Crystal	Space group	Case	Functional	Remark	Result	experiment
rhombohedral lanthanum cobaltite	-	+1% biaxial strain in the (0001) plane, other dimensions held	DFT (LDA)	-	D(E) averaged from about 0.2 eV below to about 0.2 eV above E_F 0.678 states/eV per atom	-
monoclinic ZrTa₂Mo₂C₅	#12	+1% biaxial strain in the (100) plane	DFT-r2SCAN	-	largest Zr–ligand distance in the first coordination shell 2.314 angstrom; out-of-plane strain ε_⊥ for the (100) orientation -0.557 %	-
9R perovskite barium metasilicate	-	-	DFT-PBEsol	-	hole effective mass m_h* harmonically averaged over directions 1.826 m_e	-
cubic Ca₆Si₂NF	#225	-	WC	doubtful: the gap is so narrow that the bands may be crossed or inverted	computed energy band gap 0.1 eV	-
trigonal Pt₂ZnSi₂	#164	at 8 GPa	DFT-PBEsol	-	D(E) averaged from about 0.2 eV below to about 0.2 eV above E_F 0.301 states/eV per atom; C11 -14.69 GPa; C12 481.2 GPa; C13 167.8 GPa; C33 191.9 GPa; C44 41.63 GPa	-
Nb3Co2NiSi3	P3m1	+2% uniaxial strain along [0001], other dimensions held	DFT-PBEsol	-	D(E) averaged from about 0.2 eV below to about 0.2 eV above E_F 0.440 states/eV per atom; energy difference ΔE with respect to the unstrained lattice 4.189 meV atom⁻¹; applied uniaxial stress (σ > 0 for tension) 5.073 GPa	-
monoclinic MgAg₂MnO₄	#10	-	DFT-HSE06	-	magnetic moment per atom 0.4 Bohr magnetons per atom	-
NbCo2	P63/mmc	-1.6% biaxial strain in the (0001) plane	DFT-PBEsol	doubtful	magnetic moment per atom 0.0 Bohr magnetons per atom	-
trigonal Cd₇BeS₆Se₂	#156	-1% biaxial strain in the (11-20) plane	DFT-r2SCAN	-	volume 25 A^3/atom	-
stannite Cu2CdGeSe4	I-42m	+2.4% uniaxial strain along [110]	MACE-MPA-0 (machine-learned potential)	-	volume 24 A^3/atom	-
AgBC4N4	P-43m	+0.8% biaxial strain in the (001) plane	DFT (LDA)	-	volume 18 A^3/atom	-
Ag4CuIn3	P3m1	+0.8% biaxial strain in the (11-20) plane	PET-OMat-S (machine-learned potential)	-	volume 20 A^3/atom	-
trigonal Ga₂Al₄N₅As	#156	-	DFT-HSE06	-	D(E) averaged from about 0.4 eV below to about 0.4 eV above E_F 0.110 states/eV per atom	-
tetragonal Hf₃SnO₈	#115	-	DFT-r2SCAN	-	electron effective mass 0.47 m_e	-
tetragonal K₂NiCl₅	#107	-	DFT-r2SCAN	-	heat of formation -1.5 eV atom⁻¹	-
orthorhombic HfGeSeTe₃	#36	-	PET-OMat-S+D3(BJ) (machine-learned potential)	-	Hill-averaged shear modulus G_H 23.79 GPa; E_Hill 58.72 GPa; VRH Poisson's ratio 0.234	-
triclinic C₁₁H₁₇NS₃	#1	-	rVV10	-	heat of formation -0.1 eV atom⁻¹	-
trigonal ordered SnReS₁.₅Te₂.₅	#156	-	optB88-vdW	doubtful: it includes the strain energy of another functional's geometry	heat of formation 0.0 eV atom⁻¹	-
tetragonal Sc₂Pd₁₁AuIn₂	#139	-	DFT-PBEsol	-	calculated density 11.21 g/cm^3; mean nearest-neighbour distance 2.793 angstrom; a 5.632 angstrom; unit cell dimension c 15.76 angstrom; mean distance d_avg of the 12 nearest atoms from the Pd site 2.807 angstrom	-
trirutile-type magnesium tantalate	-	-1.5% biaxial strain in the (001) plane	SCAN+rVV10	-	electron effective mass 1.41 m_e	-
CrFe5In2	I4/mmm	-	DFT-PBEsol	-	calculated density 8.823 g/cm^3; mean nearest-neighbour distance 2.487 angstrom; a 4.251 angstrom; mean distance d_avg of the 14 nearest atoms from the In site 2.841 angstrom	-
Ruddlesden–Popper Li₂SrNb₂O₇	#139	+1% biaxial strain in the (001) plane	DFT-HSE06	-	out-of-plane strain ε_⊥ for the (001) orientation -1.335 %	-
trigonal In₂GaSe₂S	#156	at 1.5 GPa	HSE06+D3	-	a 3.845 angstrom; unit cell dimension c 24.15 angstrom; calculated density 5.256 g/cm^3; mean nearest-neighbour distance 2.525 angstrom; shortest S nearest-neighbour distance 2.501 angstrom; largest S–ligand distance in the first coordination shell 2.503 angstrom	-
orthorhombic Cr₂Ir	#63	-1.5% biaxial strain in the (001) plane	DFT-r2SCAN	-	largest Cr–ligand distance in the first coordination shell 2.708 angstrom; out-of-plane strain ε_⊥ for the (001) orientation 1.592 %	-
orthorhombic Ag₂FeGeSe₄	#31	-	HISS	not the ground state	hole effective mass m_h* harmonically averaged over directions 0.395 m_e; largest on-site spin moment 3.636 μB	-
HfTi5Sn4	P4/m	-	DFT (LDA)	-	computed energy band gap 0.0 eV	-
cubic indium arsenide (InAs)	#205	-	PET-OMat-S (machine-learned potential)	-	Hill-averaged shear modulus G_H 24.43 GPa; E_Hill 62.29 GPa; C11 79.44 GPa; C12 29.44 GPa; C44 24.06 GPa; VRH Poisson's ratio 0.275	InAs (F-43m): shear modulus 28 GPa, Young's modulus 74 GPa, Poisson's ratio 0.3
tetragonal OBr₂	#141	at 0.5 GPa	r2SCAN+D3(BJ)	-	a 7.800 angstrom; unit cell dimension c 9.039 angstrom; calculated density 4.246 g/cm^3; mean nearest-neighbour distance 1.889 angstrom; average Br-site bond length (first coordination sphere) 1.889 angstrom	-
FeIr2Zn	P4/mmm	-	TPSS	-	D(E) averaged from about 0.4 eV below to about 0.4 eV above E_F 0.811 states/eV per atom; largest on-site spin moment 2.332 μB	-
orthorhombic ordered Cs₂AgP₀.₅As₀.₅	#38	+1.6% biaxial strain in the (100) plane	DFT-r2SCAN	-	computed energy band gap 1.3 eV	-
trigonal SrHfTeO₆	#149	on the lattice of SrPtTeO6	DFT-HSE06	-	computed energy band gap 5.1 eV	-
La3Rh2CdGa2	Amm2	-	DFT-HSE06	without LO-TO splitting	highest phonon wavenumber at q = 0 (without LO–TO splitting) 181 cm^-1	-